Calculated properties

compound, case, method, remark, result
amorphous HfO2 with 6.7 OH per nm², "Cl atom (in Cl5W; bonded to W; Cl-W 2.27 Å; one of 3 alike) of reacted WCl6 (split into Cl5W (on Hf and O) and Cl (on Hf)), coverage 0.84 per nm²", r²SCAN ΔSCF on r²SCAN+rVV10 geometries, "not checked against measurements; one small patch, and a learned potential made the glass; other products may be lower; less sure, as electrons probably drifted into a level that the hole pulls down", chemical shift ΔEb of the chlorine 2p3/2 binding energy relative to chlorine bonded to tungsten in WCl6 vapour -1.48 eV; core-hole screening part of the Cl 2p3/2 CLS relative to Cl bonded to W in an isolated WCl6 molecule -0.81 eV
a-SiO2 (4.1 OH/nm²), "reaction O-H* + Si2Cl6 → O-SiCl3* + SiHCl3 (first ligand exchange; SiCl3 = trichlorosilyl), A_cell = 1.45 nm²", r²SCAN+rVV10, one patch of a glass that a learned potential made, TS bond length of the new H-Si bond 2.09 Å; TS bond length of the new Si-O bond 1.76 Å; TS bond length of the scissile O-H bond 1.05 Å; Si-Si distance at the transition state (a bond that the reaction breaks) 2.88 Å; lower bound on the magnitude of the unstable-mode frequency at the transition state 426 cm⁻¹